Formula, Case, Functional, Remark, Mo 3d5/2 core-level binding energy relative to E_F (calibrated against one experimental peak) [eV], Mo 3d5/2 BE shift from the substrate signal [eV], Initial-state contribution to the Mo 3d5/2 core-level shift relative to the substrate peak [eV], Core-hole screening contribution to the Mo 3d5/2 BE shift relative to the substrate signal [eV]
"O-covered Mo(110) (0.50 ML, threefold sites, 2×1)", "surface Mo atom (bonded to 2 O and 10 Mo, and to O and C of the adsorbate; 1.1 Å below the adsorbate-free surface's top heavy atom) beside reacted tricarbonyl(1,3-cyclohexadiene)ruthenium (split into C8H8O2Ru (on Mo and O) and CO (on Mo)), θ = 0.89 nm⁻²", r2SCAN ΔSCF on r2SCAN+rVV10 geometries, "its lab check passed, but had no case like this; other products may be lower", 228.38, 0.48, 0.58, -0.10